RPBE-D3//r²SCAN+rVV10 run on SiMe3Cl adsorbed on fluorinated monoclinic HfO2(001), with 7.6 bridging F per nm², coverage 0.95 per nm², reacted: split into SiC3H9 (on O) and Cl (on Hf), 1 Si-Cl bond opened (remark: not checked against measurements; one of several forms of this termination; the surface is metastable, as it has a lower form; other products may be lower) finished: energy of reactive adsorption from the gas phase, negative for exothermic adsorption = -0.93 eV
r²SCAN+rVV10 run on polar o-HfO2 co-doped on the cation sublattice with Sc (3.12%) and Nb (3.12%), 0 GPa, Hf30ScNbO64 quasirandom supercell, single configuration, single domain, 1-axis on the long axis, 3-axis on the polarization vector as defined from cubic fluorite (remark: not checked against measurements) finished: piezoelectric tensor component e33 = -1.39 C/m2, piezoelectric tensor component e31 = -1.67 C/m2, piezoelectric tensor component e32 = -1.49 C/m2, piezoelectric tensor component e15 = -0.26 C/m2, piezoelectric tensor component e24 = 0.65 C/m2
r²SCAN+rVV10 run on anatase TiO2 co-doped with 1 La and 1 V on Ti sites per 8 formula units, lowest-energy configuration found, zero stress, space group Cm, ideal anatase axes with a ≤ b (remark: not checked against measurements; functionals give different space groups) finished: a = 3.724 Å, lattice parameter b = 3.815 Å, c lattice parameter = 10.556 Å, volume per formula unit = 37.47 Å³, max. cell-angle deviation from 90° = 1.8 degrees
vdW-DF2 run on In(CH3)3 on bare Pt(111), coverage 0.94 per nm², reacted: split into InCH3 (on Pt) and 2 × CH3 (on Pt), 2 In-C bonds opened (remark: the same calculation in r2SCAN+rVV10 missed its lab check) finished: energy of reactive adsorption from the gas phase, negative for exothermic adsorption = -3.22 eV
HSE06+D3(BJ)//r²SCAN+rVV10 run on tantalum cluster (n = 4) on a monolayer WS2 support, lowest-energy structure found, unreacted with the surface (remark: the same calculation in r2SCAN+rVV10 missed its lab check; rests on an intact structure that is metastable against reacting with the surface; the program warned about an electronic state) finished: energy gain per atom on clustering of isolated adatoms (positive if clustering is favourable) = 2.80 eV, energy released per atom on forming the adsorbed cluster from free gas-phase atoms (positive if exothermic) = 5.09 eV
r²SCAN+rVV10//rev-vdW-DF2 run on reaction MoCp(CO)2(NO)(g) + 2 O3(g) → Mo(s) + 3 CO2(g) + HCN(g) + 3 CO(g) + 2 H2(g) (remark: this method missed its lab check, putting depositions too far uphill) finished: ΔEel for the reaction = -12.18 eV, reaction free energy at 200 °C with each gas at 1 bar = -16.66 eV, reaction free energy at 300 °C with each gas at 1 bar = -17.49 eV, reaction free energy at 400 °C with each gas at 1 bar = -18.32 eV
r2SCAN run on amorphous In-Ga-O with In:Ga = 3:1, O atom (of a hydroxyl; neighbours In at 2.08 Å (which has 5 O), In at 2.19 Å (6 O); H at 0.970 Å; 0.97 Å from the defect) at interstitial H (charge +1; as a hydroxyl; nearest metals In at 2.6 Å, In at 2.6 Å, Ga at 2.8 Å, In at 2.8 Å and In at 3.2 Å) (remark: such values missed their lab check; a learned potential made the glass; includes a lasting rearrangement of the glass) finished: oxygen-17 quadrupolar coupling C_Q = -6.87 MHz, quadrupole asymmetry parameter η = 0.45
r²SCAN+rVV10 with PBEsol's Born charges and ε∞ run on anatase TiO2 with 4 Ce for Ti in 8 formula units, one quasi-random cell, stress-free, space group P21, the ideal anatase cell's axes a ≤ b, single domain at 0 K and fixed strain (remark: this method missed its lab check; the anatase cell is probably only metastable; the anatase cell is partly reconstructed; functionals disagree on how polar it is) finished: smallest principal static dielectric constant εs,min = 20.7, intermediate principal value of the static permittivity tensor = 23.3, maximum static dielectric eigenvalue ε_max = 34.6
r2SCAN run on Cd-substituted GaAs (F-43m, 3.12% Cd occupancy on the Ga site, 6.9×10²⁰ cm⁻³), neutral dopants arranged periodically, cell fixed to the undoped r2SCAN cell finished: mean Δa/a0 (free cell) = 0.212 %, relative change in lattice parameter per unit dopant concentration = 3.09 Å³
PBEsol (partly with r²SCAN force constants) + T-matrix and Boltzmann transport run on beta-trisilicon tetranitride, substitutional zinc impurity at the silicon site, -2 charge state, 1 × 10²⁰ defects per cm³, excluding scattering by free carriers, isotropic average (remark: the same calculation in r2SCAN missed its lab check on dopants that give free carriers; may not be converged in the phonon mesh; this method makes the pure crystal's conductivity far too high) finished: lattice thermal conductivity κL at 300 K in the mass-only approximation for defect scattering = 111 W m-1 K-1
r²SCAN+rVV10 run on Pca21-phase Hf0.5Zr0.5O2 doped with 3.12% Al and 3.12% Y (cation-site basis) and containing 1.56% compensating O vacancies (O-site basis), fully relaxed, one Hf15Zr15AlYO63 SQS, lowest unconstrained polarization switching pathway found for 32 f.u. (remark: not checked against measurements) finished: energy barrier for polarization reversal = 25.8 meV per formula unit
B2GP-PLYP-D3(BJ)//ωB97X-D3(BJ) run on gas-phase dissociative electron attachment e⁻ + Si(GeH3)(OMe)3 → Si(OMe)3⁻ + GeH3 (remark: not checked against measurements) finished: thermochemical threshold at 0 K = 2.04 eV
r2SCAN run on wurtzite beryllium monoxide, chlorine interstitial (remark: the spin is unsure; a lower state may be missing; the guest may have taken a host atom's site) finished: unpaired-electron count n_unp at a net charge of +1 = 0.0, unpaired-electron count n_unp at a net charge of -1 = 0.0
r²SCAN-D4//ωB97X-D3(BJ) run on gaseous TaCl3Br2, name: dibromotrichlorotantalum (remark: not checked against measurements) finished: vertical IP = 10.09 eV, adiabatic ionization energy (AIE) including structural rearrangement of the cation = 9.36 eV, EA_v = 2.16 eV, EA_ad = 2.44 eV, vertical detachment energy of the anion = 2.64 eV
ωB97M-V//ωB97X-D3(BJ) run on reactant complex of the gas-phase protolysis Ir(acac)(CO)2 + CH3OH → Ir(CH3O)(CO)2 + Hacac, singlet; Hacac: acetylacetone (enol), acac: acetylacetonate (remark: not checked against measurements) finished: enthalpy at 298 K with respect to the infinitely separated reactants = 20.8 kJ/mol
r²SCAN+rVV10 run on (10-10) surface of fluorinated wurtzite-type ZnO, 11.9 F atoms/nm², ligand transfer F* + BBr3 → Br* + BFBr2, which hands Br to a top Zn atom (originally bonded to 4 F and 1 O), 1.34 nm² surface cell (remark: this method missed its lab check on barriers; a barrierless path may exist; a higher saddle may lie on the way; much of the barrier may be the way back from a partly reacted state; the barrier may be largely the molecule's release from another site; the surface is metastable, as it has a lower form) finished: E(TS) − E(adsorbed state) = 0.65 eV, energy of the transition state relative to the isolated reactants = -0.49 eV, ETS − E_products(ads) = 2.04 eV, effective barrier including desorption, defined as the largest rise from any state to a later state = 1.13 eV